Relaxed structures from a DFT study of these cases:
- the Al-C pair (Al on Si's site and C off-centre on a vacant Ni site) in NiSi (Pnma); MnP type structure, 96-site supercell
- Al on Si's site in NiSi (Pnma); MnP type structure, 96-site supercell
- C off-centre on a vacant Ni site in NiSi (Pnma); MnP type structure, 96-site supercell

They can include metastable forms, forms that only their symmetry keeps from distorting, and reference structures, such as a clean host or a free molecule. Many lattices were held, and may come from another functional. Learned potentials proposed many of the starting structures, and made any amorphous part.

A supercell with Al in place of Si and C in place of Ni (1 Al, 1 C, 47 Ni and 47 Si atoms), relaxed in r2SCAN:
96
Lattice="0 0 -11.1399 0 -10.0301 -5.5699 -10.2255 0 -5.5699" pbc="T T T"
Ni -10.169 -9.193 -21.209
Si -9.259 -9.247 -19.002
Si -9.347 -5.859 -19.026
Ni -7.727 -7.521 -18.442
Ni -5.161 -7.558 -17.772
Si -6.794 -9.204 -17.161
Si -6.763 -5.863 -17.178
Si -3.471 -7.544 -16.262
Si -8.59 -7.525 -16.245
Si -8.599 -4.172 -16.218
Si -8.599 -0.843 -16.218
Ni -10.189 -9.204 -15.665
Ni -5.075 -5.873 -15.709
Ni -10.212 -2.508 -15.662
Ni -5.084 -9.204 -15.633
Ni -10.169 -5.853 -15.639
Ni -7.655 -9.2 -14.968
Ni -2.504 -9.186 -14.964
Ni -2.506 -5.864 -15.023
Ni -7.619 -5.844 -14.977
Ni -7.595 -2.508 -14.962
Si -6.047 -7.522 -14.397
Si -0.898 -7.527 -14.394
Si -6.003 -4.206 -14.39
Si -6.003 -0.809 -14.39
Si -9.347 -9.187 -13.456
Si -4.208 -9.183 -13.457
Si -4.171 -5.911 -13.547
Si -9.294 -2.508 -13.465
Si -9.259 -5.798 -13.432
Al -4.21 -2.508 -13.347
Ni -7.727 -7.525 -12.872
Ni -2.58 -7.538 -12.884
Ni -2.58 -4.256 -12.879
Ni -2.58 -0.759 -12.879
Ni -7.629 -4.041 -12.771
Ni -7.629 -0.975 -12.771
Ni -0.043 -7.555 -12.196
Ni -5.161 -7.487 -12.202
Ni -5.136 -4.397 -12.226
Ni -0.066 -4.198 -12.168
Ni -5.136 -0.618 -12.226
Si -6.763 -9.182 -11.609
Si -1.645 -9.233 -11.631
Si -1.632 -5.879 -11.578
Si -6.794 -5.841 -11.591
Si -1.693 -2.508 -11.647
Si -6.111 -2.508 -11.401
Si -8.59 -7.52 -10.675
Si -3.471 -7.502 -10.692
Si -8.591 -4.154 -10.652
Si -3.474 -4.21 -10.711
Si -8.591 -0.861 -10.652
Si -3.474 -0.805 -10.711
Ni -5.075 -9.172 -10.139
Ni -10.189 -5.841 -10.095
Ni -5.084 -5.842 -10.063
Ni -10.198 -2.508 -10.074
Ni -2.506 -9.181 -9.453
C -5.8 -2.508 -9.539
Ni -2.521 -2.508 -9.463
Ni -7.619 -9.201 -9.407
Ni -2.504 -5.859 -9.394
Ni -7.655 -5.845 -9.398
Ni -7.785 -2.508 -9.314
Si -6.047 -7.523 -8.827
Si -0.898 -7.518 -8.824
Si -6.102 -4.221 -8.789
Si -0.906 -4.17 -8.807
Si -6.102 -0.794 -8.789
Si -0.906 -0.845 -8.807
Si -4.295 -2.508 -8.094
Si -4.171 -9.134 -7.977
Si -4.208 -5.862 -7.887
Si -9.385 -2.508 -7.812
Ni -2.58 -7.507 -7.314
Ni -7.754 -4.211 -7.258
Ni -2.636 -4.155 -7.339
Ni -2.636 -0.861 -7.339
Ni -7.754 -0.804 -7.258
Ni -5.168 -4.153 -6.663
Ni -5.168 -0.862 -6.663
Ni -0.043 -7.49 -6.626
Ni -0.021 -4.16 -6.612
Ni -0.021 -0.855 -6.612
Si -1.645 -5.812 -6.061
Si -1.632 -9.166 -6.008
Si -6.777 -2.508 -6.036
Si -1.652 -2.508 -6.044
Si -3.492 -4.158 -5.117
Si -3.492 -0.857 -5.117
Ni -5.083 -2.508 -4.531
Ni -2.498 -2.508 -3.855
Si -0.93 -4.189 -3.249
Si -0.93 -0.826 -3.249
Ni -0.066 -0.817 -1.029

A supercell with Al in place of Si and C in place of Ni (1 Al, 1 C, 47 Ni and 47 Si atoms), relaxed in r2SCAN:
96
Lattice="0 0 -11.1399 0 -10.0301 -5.5699 -10.2255 0 -5.5699" pbc="T T T"
Ni -10.168 -9.208 -21.21
Si -9.259 -9.147 -19.002
Si -9.305 -5.849 -19.027
Ni -7.626 -7.359 -18.329
Ni -5.104 -7.693 -17.818
Si -6.803 -9.143 -17.155
Si -6.16 -5.857 -16.973
Si -3.461 -7.552 -16.256
Si -8.584 -0.854 -16.254
Si -8.596 -7.491 -16.209
Si -8.592 -4.195 -16.222
Ni -10.188 -9.183 -15.665
Ni -10.205 -2.518 -15.677
Ni -5.083 -9.159 -15.632
Ni -10.202 -5.845 -15.633
C -5.807 -5.852 -15.118
Ni -7.657 -9.191 -14.968
Ni -2.501 -9.211 -14.963
Ni -2.507 -5.85 -15.024
Ni -7.644 -2.515 -14.975
Ni -7.788 -5.839 -14.879
Si -6.11 -7.559 -14.355
Si -0.897 -7.524 -14.375
Si -6.089 -4.141 -14.351
Si -6.032 -0.831 -14.4
Si -4.292 -5.848 -13.686
Si -9.346 -9.203 -13.455
Si -4.207 -9.18 -13.459
Si -9.339 -2.501 -13.466
Si -9.393 -5.848 -13.382
Al -4.212 -2.503 -13.357
Ni -2.627 -7.496 -12.908
Ni -2.604 -4.268 -12.904
Ni -7.728 -0.829 -12.873
Ni -2.544 -0.8 -12.884
Ni -7.761 -7.556 -12.826
Ni -7.758 -4.158 -12.826
Ni -5.167 -7.467 -12.231
Ni -0.017 -7.509 -12.179
Ni -5.205 -4.327 -12.199
Ni -0.017 -4.193 -12.183
Ni -5.209 -0.701 -12.166
Si -1.665 -2.544 -11.672
Si -6.764 -9.2 -11.61
Si -1.642 -9.163 -11.631
Si -6.807 -5.875 -11.575
Si -1.643 -5.866 -11.589
Si -6.733 -2.5 -11.641
Si -3.473 -7.51 -10.7
Si -8.599 -4.175 -10.652
Si -3.489 -4.203 -10.721
Si -8.585 -0.834 -10.685
Si -3.48 -0.807 -10.72
Si -8.603 -7.528 -10.639
Ni -5.068 -2.499 -10.155
Ni -5.075 -9.18 -10.141
Ni -10.198 -5.851 -10.083
Ni -5.077 -5.872 -10.057
Ni -10.164 -2.502 -10.082
Ni -2.501 -9.211 -9.455
Ni -2.522 -2.493 -9.469
Ni -7.621 -9.21 -9.409
Ni -7.607 -5.848 -9.383
Ni -2.537 -5.848 -9.39
Ni -7.611 -2.507 -9.419
Si -6.025 -7.549 -8.811
Si -0.934 -7.531 -8.814
Si -6.009 -4.159 -8.83
Si -0.943 -4.16 -8.818
Si -6.036 -0.833 -8.842
Si -0.906 -0.842 -8.827
Si -4.166 -9.268 -7.982
Si -4.177 -2.44 -7.97
Si -9.249 -2.56 -7.868
Si -4.216 -5.866 -7.828
Ni -2.605 -7.541 -7.31
Ni -2.611 -4.161 -7.31
Ni -7.716 -0.839 -7.308
Ni -2.586 -0.817 -7.314
Ni -7.621 -4.328 -7.203
Ni -5.1 -4.043 -6.696
Ni -0.069 -7.54 -6.595
Ni -0.073 -4.155 -6.601
Ni -5.16 -0.84 -6.64
Ni -0.045 -0.811 -6.631
Si -1.63 -9.197 -6.01
Si -1.672 -5.848 -6.041
Si -6.763 -2.535 -6.046
Si -1.643 -2.491 -6.026
Si -3.474 -4.136 -5.106
Si -3.492 -0.866 -5.105
Ni -5.092 -2.527 -4.52
Ni -2.475 -2.494 -3.841
Si -0.888 -0.841 -3.26
Si -0.896 -4.179 -3.24
Ni -0.033 -0.87 -1.062

A supercell with Al in place of Si and C in place of Ni (1 Al, 1 C, 47 Ni and 47 Si atoms), relaxed in r2SCAN:
96
Lattice="0 0 -11.1399 0 -10.0301 -5.5699 -10.2255 0 -5.5699" pbc="T T T"
Ni -10.149 -9.182 -21.192
Si -9.296 -9.194 -19.011
Si -9.311 -5.842 -19.039
Ni -7.729 -7.503 -18.433
Ni -5.168 -7.523 -17.753
Si -6.768 -5.851 -17.176
Si -6.807 -9.159 -17.132
Si -8.64 -7.564 -16.21
Si -3.459 -7.52 -16.25
Si -8.548 -4.177 -16.237
Si -8.51 -0.844 -16.185
Ni -5.053 -9.178 -15.664
Ni -10.168 -5.852 -15.652
Ni -5.086 -5.88 -15.674
Ni -10.144 -2.533 -15.617
Ni -7.661 -9.21 -14.952
Ni -2.505 -9.224 -15.013
Ni -7.623 -5.866 -14.979
Ni -2.501 -5.836 -14.998
Ni -7.582 -2.518 -14.949
Si -6.036 -7.54 -14.392
Si -0.901 -7.52 -14.399
Si -6.002 -4.189 -14.373
Si -5.982 -0.828 -14.37
Si -4.19 -9.191 -13.477
Si -9.303 -5.859 -13.462
Si -4.185 -5.823 -13.486
Si -9.32 -9.227 -13.432
Si -9.288 -2.504 -13.436
Al -4.102 -2.429 -13.358
Ni -7.716 -7.54 -12.873
Ni -2.589 -7.513 -12.917
Ni -7.71 -4.182 -12.864
Ni -2.552 -4.207 -12.864
Ni -7.706 -0.82 -12.862
C -1.9 -0.854 -12.327
Ni -5.157 -7.493 -12.222
Ni -0.048 -7.523 -12.196
Ni -5.186 -4.249 -12.167
Ni -0.005 -4.174 -12.189
Ni -5.21 -0.709 -12.174
Si -6.731 -9.187 -11.604
Si -1.657 -9.177 -11.608
Si -6.784 -5.861 -11.6
Si -1.615 -5.861 -11.605
Si -1.582 -2.569 -11.577
Si -6.741 -2.494 -11.62
Si -3.404 -0.824 -10.86
Si -8.561 -7.527 -10.668
Si -3.482 -7.454 -10.744
Si -3.469 -4.186 -10.704
Si -8.623 -4.129 -10.658
Si -8.598 -0.836 -10.674
Ni -5.059 -9.167 -10.104
Ni -10.17 -5.854 -10.095
Ni -5.088 -5.848 -10.09
Ni -5.034 -2.481 -10.143
Ni -0.046 -9.335 -9.987
Ni -2.561 -9.062 -9.476
Ni -7.598 -9.189 -9.387
Ni -2.505 -5.852 -9.416
Ni -7.629 -5.824 -9.414
Ni -7.638 -2.488 -9.407
Ni -2.51 -2.486 -9.448
Si -6.026 -4.148 -8.855
Si -6.034 -7.513 -8.808
Si -0.906 -7.546 -8.827
Si -0.9 -4.183 -8.82
Si -6.012 -0.831 -8.826
Si -0.902 -0.842 -8.814
Si -4.199 -9.161 -7.919
Si -4.196 -5.877 -7.909
Si -9.295 -2.492 -7.879
Si -4.192 -2.497 -7.916
Ni -2.599 -4.189 -7.354
Ni -2.59 -7.547 -7.295
Ni -7.698 -4.168 -7.309
Ni -7.692 -0.841 -7.291
Ni -2.599 -0.834 -7.291
Ni -5.161 -4.197 -6.67
Ni -0.025 -7.533 -6.622
Ni -0.042 -4.183 -6.627
Ni -5.126 -0.83 -6.617
Ni -0.067 -0.832 -6.61
Ni -10.131 -0.859 -6.542
Si -1.628 -5.852 -6.056
Si -1.643 -2.531 -6.059
Si -1.581 -9.165 -6.008
Si -6.721 -2.514 -6.027
Si -3.505 -4.242 -5.179
Si -3.458 -0.86 -5.031
Ni -5.058 -2.514 -4.52
Ni -0.022 -2.38 -4.436
Ni -2.515 -2.681 -3.943
Si -0.886 -4.16 -3.258
Si -1.511 -0.859 -3.046
